transition-state theory on rev-vdW-DF2//r2SCAN+rVV10 gives methylsilane adsorbed on silicon (100) surface, 2×1 dimer reconstruction, with one hydrogen atom on each dimer atom (cell footprint 1.18 nm², gas pressure set to 10 Pa) (remark: not checked against measurements) a log10 of the equilibrium fractional coverage by the intact molecule, ignoring reactions (250 °C) of -9.1. transition-state theory on rev-vdW-DF2//r2SCAN+rVV10 gives bis(ethylbenzene)molybdenum adsorbed on a full inhibitor layer of pyridine (bound by pyridine → C5H4N* + ½ H2; 4.5 per nm²) on pristine (100) surface of TiN (cell footprint 1.78 nm², gas pressure set to 10 Pa) (remark: not checked against measurements; a structure isn't fully relaxed; its electronic state is in doubt; with estimated vibrations) a log10 of the equilibrium fractional coverage by the intact molecule, ignoring reactions (250 °C) of -9.7. transition-state theory on rev-vdW-DF2//r2SCAN+rVV10 predicts that Mo(CO)6 adsorbed on a full inhibitor layer of trimethylamine (bound by NMe3 → C3H8N* + ½ H2; 3.4 per nm²) on bare W(110) surface (cell footprint 1.48 nm², gas pressure set to 10 Pa) (remark: not checked against measurements; with estimated vibrations) has a log10 of the equilibrium fractional coverage by the intact molecule, ignoring reactions (250 °C) of -9.5. transition-state theory on optB88-vdW//r2SCAN+rVV10 predicts that trimethylaluminium adsorbed on a full inhibitor layer of bis(dimethylamino)dimethylsilane (bound by SiMe2(NMe2)2 → SiC6H17N2* + ½ H2; 1.9 per nm²) on bare Ru(0001) surface (cell footprint 1.57 nm², gas pressure set to 10 Pa) (remark: not checked against measurements; with estimated vibrations) has a log10 of the equilibrium fractional coverage by the intact molecule, ignoring reactions (250 °C) of -3.5. transition-state theory on r2SCAN+rVV10 predicts that tris(cyclopentadienyl)lanthanum adsorbed on amorphous Si3N4 with 4.3 NH2 and 4.3 NH per nm² (1.16 nm² cell, gas at 10 Pa) (remark: not checked against measurements; one patch of a glass that a learned potential made; the slab has a lower form) has a log10 of the equilibrium fractional coverage by the intact molecule, ignoring reactions (250 °C) of -0.9. transition-state theory on HSE06-D3(BJ)//r2SCAN+rVV10 gives tricarbonyl(trimethylenemethane)ruthenium adsorbed on a full inhibitor layer of 2,2,6,6-tetramethyl-3,5-heptanedione (enol) (bound by Hthd + OH* → C11H19O2* + H2O; 1.4 per nm²), less one molecule per cell, on a-SiO2 with an OH site density of 4.1 sites/nm² (cell footprint 1.45 nm², gas pressure set to 10 Pa) (remark: not checked against measurements; one patch of a glass that a learned potential made; the slab has a lower form; with estimated vibrations) a log10 of the equilibrium fractional coverage by the intact molecule, ignoring reactions (250 °C) of -6.3. transition-state theory on r2SCAN+rVV10 gives MoO2Cl2 adsorbed on a full inhibitor layer of 3-hexyne (bound by hexyne → C6H9* + H*; 2.6 per nm²), less one molecule per cell, on bare C54-TiSi2(001) (1.57 nm² cell, gas at 10 Pa) (remark: not checked against measurements; the slab has a lower form; with estimated vibrations) a log10 of the equilibrium fractional coverage by the intact molecule, ignoring reactions (400 °C) of 0.0. transition-state theory on r2SCAN+rVV10 predicts that MoO2Cl2 adsorbed on a full inhibitor layer of 1,2,4-triazole (bound by triazole + OH* → C2H2N3* + H2O; 2.7 per nm²) on a-Al2O3 with an OH site density of 7.2 sites/nm² (cell footprint 1.11 nm², gas pressure set to 10 Pa) (remark: not checked against measurements; one patch of a glass that a learned potential made; the slab has a lower form; with estimated vibrations) has a log10 of the equilibrium fractional coverage by the intact molecule, ignoring reactions (400 °C) of -4.0. transition-state theory on r2SCAN+rVV10 predicts that HfCl4 adsorbed on a full inhibitor layer of butanethiol (bound by BuSH + OH* → C4H9S* + H2O; 2.7 per nm²), less one molecule per cell, on a-TiO2 with an OH site density of 4.1 sites/nm² (cell footprint 1.46 nm², gas pressure set to 10 Pa) (remark: not checked against measurements; one patch of a glass that a learned potential made; with estimated vibrations) has a log10 of the equilibrium fractional coverage by the intact molecule, ignoring reactions (250 °C) of 0.0. transition-state theory on rev-vdW-DF2//r2SCAN+rVV10 gives tetrakis(dimethylamido)molybdenum adsorbed on a full inhibitor layer of bis(dimethylamino)dimethylsilane (bound by SiMe2(NMe2)2 → SiC6H17N2* + ½ H2; 2.0 per nm²), less one molecule per cell, on bare Mo(110) surface (cell footprint 1.54 nm², gas pressure set to 10 Pa) (remark: not checked against measurements; the inhibitors move aside, over an unknown barrier; with estimated vibrations) a log10 of the equilibrium fractional coverage by the intact molecule, ignoring reactions (250 °C) of -4.4. transition-state theory on optB88-vdW//r2SCAN+rVV10 predicts that tricarbonyl(trimethylenemethane)ruthenium adsorbed on AlN(0001) with 3/4 ML NH2 and 1/4 ML NH3 on the top-layer Al atoms (cell footprint 1.00 nm², gas pressure set to 10 Pa) (remark: not checked against measurements; the polar slab has an unscreened field) has a log10 of the equilibrium fractional coverage by the intact molecule, ignoring reactions (250 °C) of -7.8. transition-state theory on optB88-vdW//r2SCAN+rVV10 predicts that MoF6 adsorbed on bare Cu(111) surface (cell footprint 0.88 nm², gas pressure set to 10 Pa) (remark: not checked against measurements) has a log10 of the equilibrium fractional coverage by the intact molecule, ignoring reactions (250 °C) of -2.1.